Cl6Pb2Sn in No. 136 was studied in DFT-HSE06, where its calculated band gap equals 3.27 eV.

Within DFT-HSE06, CsGdS4 in P4/nbm is found to have a calculated band gap of 2.07 eV.

Li2O in No. 136 was studied in DFT-r2SCAN, where its formation energy from the elements equals -1.91 eV atom⁻¹. In experiments on Li2O (fluorite type, Fm-3m), the formation enthalpy is -142.4 kcal/mol (298 K).

Ni2PtSc in No. 123 was studied in DFT-r2SCAN, where its calculated SOC-corrected band gap equals 0.00 eV.

K3NpO6Rb2 in No. 12 was studied in DFT-HSE06, where its calculated smallest direct gap equals 3.35 eV, its calculated SOC-corrected band gap equals 2.94 eV and its calculated spin-orbit-corrected direct band-gap energy equals 2.95 eV.

As2FeIrRb in No. 119 was studied in DFT-r2SCAN, where its average Bader volume per Rb atom equals 26.3 Å3, its average Bader volume per Fe atom equals 12.4 Å3, its average Bader volume per Ir atom equals 22.4 Å3 and its average Bader volume per As atom equals 25.6 Å3.

Ca3PtAg2 in Cmmm was studied in DFT-r2SCAN, where its C11 equals 82.2 GPa, its C12 equals 31.9 GPa, its C13 equals 37.3 GPa, its C22 equals 81.6 GPa, its C23 equals 37.0 GPa and its C33 equals 67.3 GPa.

SrZnAl3 in I4mm was studied in DFT-r2SCAN, where its interband imaginary permittivity ε″ at 3 eV equals 21 and its interband imaginary permittivity ε″ at 5 eV equals 4.5.